## hydroxylated m-HfO2(-111) with terminal and bridging OH coverages of 2.3 and 2.3 nm⁻², C atom (bonded to H and 2 C) of intact adsorbed 2,2,6,6-tetramethyl-3,5-heptanedione (enol), adsorbed at an areal density of 0.57/nm²
HSE06 ΔSCF on r²SCAN+rVV10 geometries results
remark: its lab check passed, but had no case like this; at best metastable, as a reacted form is lower
BE(C 1s) relative to E_vac of the surface prior to adsorption (single-line experimental calibration): 289.97 eV

## hydroxylated alpha-phase Al2O3 (0001) with 15.3 × 10¹⁴ bridging OH groups per cm², C atom (in a molecule with no bond to the surface; bonded to H, 2 C and Ru; C-C 1.41 to 1.42 Å, C-Ru 2.21 Å; one of 6 alike) of intact adsorbed (benzene)(1,3-cyclohexadiene)ruthenium, adsorbed at an areal density of 0.73/nm²
PBEsol ΔSCF on r²SCAN+rVV10 geometries results
remark: its lab check passed, but had no case like this
BE(C 1s) relative to E_vac of the surface prior to adsorption (single-line experimental calibration): 289.47 eV

## bare β-Si3N4(10-10), C atom (in C6H17HfN3; bonded to 3 H and N; 4.6 Å above the adsorbate-free surface's top heavy atom; one of 3 alike) of reacted Hf(NMe2)4 (split into C6H17HfN3 (on N and Si), H (on N) and C2H6N (on Si)), coverage 0.76 per nm²
PBEsol ΔSCF on r²SCAN+rVV10 geometries results
remark: its lab check passed, but had no case like this; other products may be lower
BE(C 1s) relative to E_vac of the surface prior to adsorption (single-line experimental calibration): 292.33 eV

## amorphous SiO2 bearing 2.1 trimethylsiloxy (OSiMe3) groups and 2.1 OH per nm², C atom (in C5H9N2, which has no bond to the surface; bonded to H and 2 N) of reacted 1,3-dimethylimidazol-2-ylidene (turned into C5H9N2 (with H from the slab, with no bond to the surface)), adsorbed at an areal density of 0.69/nm²
PBEsol ΔSCF on r²SCAN+rVV10 geometries results
remark: its lab check passed, but had no case like this; one small patch, and a learned potential made the glass; the surface is metastable, as it has a lower form; other products may be lower
BE(C 1s) relative to E_vac of the surface prior to adsorption (single-line experimental calibration): 292.20 eV